reaction MoO2(acac)2* → MoO(acac)2* + O* on Mo(110) precovered with 9.1 NH per nm², 1.75 nm² cell, acac: acetylacetonate; rev-vdW-DF2 (remark: this method missed its lab check on clean surfaces' barriers; the layer has a lower arrangement that the search missed; the barrier may be too high, as the path starts above the reactants' lowest state; the layer rearranges into a higher form than its reference, and a lower one may exist; any barrier to entering the layer is left out); energy of the transition state relative to the gas-phase reactant -2.47 eV
reaction Ru(hfac)2(CO)2* → Ru(CF3C(O)CC(CF3)O)(hfac)(CO)2* + H* on Ru(0001) precovered with 5.0 H per nm², 1.59 nm² cell, hfac: hexafluoroacetylacetonate; optB88-vdW//rev-vdW-DF2 (remark: the same calculation in rev-vdW-DF2 missed its lab check on clean surfaces' barriers; the search may have missed a lower arrangement of the layer; any barrier to entering the layer is left out); energy of the transition state relative to the gas-phase reactant -2.29 eV
BH2OC(CH3)(CHC(CH3)(O))* → BH2* + acac* on Rh(100), acac: acetylacetonate; RPBE//rev-vdW-DF2 (remark: further bonds break past the saddle); energy of the transition state relative to the gas-phase reactant 0.62 eV
N2H4(ads) → NH2NH(ads) + H(ads) on Ir(211) at a NH precoverage of 9.1 nm⁻², 1.09 nm² cell; r²SCAN+rVV10//rev-vdW-DF2 (remark: the same calculation in rev-vdW-DF2 missed its lab check on clean surfaces' barriers; the layer rearranges into a higher form than its reference, and a lower one may exist; any barrier to entering the layer is left out); energy of the transition state relative to the gas-phase reactant -0.02 eV